* LaSc3Te6 [P21/m]: r2SCAN+rVV10 K_0 54 GPa
* monoclinic Ba2SnTe3 [C2/m, No. 12], temperature: 600, bands: hse06, carriers: electrons, doping: 19: perturbation theory (r2SCAN) optical dielectric constant (AMSET input) 8.0
* trigonal BaCu2GeS4 [P3_121, No. 152], temperature: 600, bands: hse06, doping: 19: r2SCAN's bands fitted to HSE06's (with spin-orbit coupling) band gap (+) or band overlap (−) of the band structure used, in HSE06 with SOC 2.46 eV
* trigonal ordered Hg0.5Cd0.5S [P3m1, No. 156], temperature: 300, grain: 20: Boltzmann equation in PET-MAD, on a structure that the potential relaxed and DFT didn't isotropic average of the lattice thermal conductivity κ_l at 300 K from MLP-based BTE calculations 1.52 W m-1 K-1, phonon thermal conductivity in the direction of highest conductivity at 300 K from Boltzmann transport calculations with an ML potential 1.69 W m-1 K-1, MLIP-BTE phonon thermal conductivity at 300 K, minimised over all directions 1.18 W m-1 K-1, lattice thermal conductivity anisotropy ratio κ_max/κ_min at 300 K (BTE, machine-learned potential) 1.43, mean lattice contribution to the thermal conductivity at 300 K with all elements monoisotopic (Boltzmann equation, machine-learnt potential) 1.54 W m-1 K-1, average phonon broadening relative to mode frequency at 300 K from the BTE with a machine-learning force field 4.90 %